DFT results

WC run on SrNbNO2 (P4/mmm) finished: V/N = 13.0 A^3/atom